DFT results

When ZnIn2Al2O7(10-11) [R3m] is calculated with r2SCAN meta-GGA (remark: may be polar), the surface energy is 1.27 J/m².

When Ce2N2Te(103) [I4/mmm] is calculated with r2SCAN+rVV10, the surface energy is 0.95 J/m².

We ran r2SCAN meta-GGA on AcTe(100) [Fm-3m] and found that its surface energy is 0.41 J/m².

We ran DFT (PBE) on CsPt(11-20) [P6_3/mmc] (remark: perhaps lowered by a distortion) and found that its surface energy is 0.27 J/m².